With scalar-relativistic MP2, we obtain for an isolated pair of neutral Fe and Cd atoms (lowest electronic state found, head-on collision, by centre-of-mass energy) (remark: not checked against measurements; less sure, as one determinant describes the pair poorly) a r_min(E = 30 eV) of 1.368 angstrom.
Calculations on the isolated neutral As–Nb diatomic system (lowest electronic state found, head-on collision, by centre-of-mass energy) with scalar-relativistic Hartree-Fock (remark: not checked against measurements) yield a r_min(E = 1 eV) of 2.038 angstrom, a r_min(E = 3 eV) of 1.906 angstrom, a r_min(E = 10 eV) of 1.667 angstrom, a r_min(E = 30 eV) of 1.410 angstrom, a r_min(E = 100 eV) of 1.123 angstrom and a r_min(E = 300 eV) of 0.860 angstrom.
With scalar-relativistic PBE0, we obtain for the isolated neutral B–Lu diatomic system (lowest electronic state found, head-on collision, by centre-of-mass energy) (remark: not checked against measurements) a r_min(E = 1 eV) of 1.653 angstrom, a r_min(E = 3 eV) of 1.516 angstrom, a r_min(E = 10 eV) of 1.278 angstrom, a r_min(E = 30 eV) of 1.051 angstrom, a r_min(E = 100 eV) of 0.816 angstrom and a r_min(E = 300 eV) of 0.606 angstrom.
With scalar-relativistic CCSD(T), we obtain for the isolated neutral Mg–Zn diatomic system (lowest electronic state found, head-on collision, by centre-of-mass energy) (remark: not checked against measurements) a r_min(E = 1 eV) of 2.287 angstrom, a r_min(E = 3 eV) of 1.923 angstrom, a r_min(E = 10 eV) of 1.509 angstrom, a r_min(E = 30 eV) of 1.166 angstrom, a r_min(E = 100 eV) of 0.887 angstrom and a r_min(E = 300 eV) of 0.667 angstrom.
Calculations on an isolated pair of neutral Au and Pb atoms (lowest electronic state found, head-on collision, by centre-of-mass energy) with scalar-relativistic ωB97M-V (remark: not checked against measurements) yield a r_min(E = 300 eV) of 1.066 angstrom, a r_min(E = 1000 eV) of 0.808 angstrom and a r_min(E = 3000 eV) of 0.605 angstrom.
Calculations on the isolated neutral Y–Cd diatomic system (lowest electronic state found, head-on collision, by centre-of-mass energy) with scalar-relativistic r2SCAN (remark: not checked against measurements) yield a r_min(E = 1000 eV) of 0.687 angstrom and a r_min(E = 3000 eV) of 0.4841 angstrom.
With scalar-relativistic ωB97M-V, we obtain for an isolated pair of neutral Ca and As atoms (lowest electronic state found, head-on collision, by centre-of-mass energy) (remark: not checked against measurements) a r_min(E = 1 eV) of 2.046 angstrom, a r_min(E = 3 eV) of 1.871 angstrom, a r_min(E = 10 eV) of 1.604 angstrom, a r_min(E = 30 eV) of 1.322 angstrom, a r_min(E = 100 eV) of 1.032 angstrom and a r_min(E = 300 eV) of 0.767 angstrom.
With scalar-relativistic PBE0, we obtain for the isolated neutral Ar–Ta diatomic system (lowest electronic state found, head-on collision, by centre-of-mass energy) (remark: not checked against measurements; lacks spin-orbit coupling, which matters here) a r_min(E = 1 eV) of 2.257 angstrom, a r_min(E = 3 eV) of 1.967 angstrom, a r_min(E = 10 eV) of 1.669 angstrom, a r_min(E = 30 eV) of 1.387 angstrom and a r_min(E = 100 eV) of 1.084 angstrom.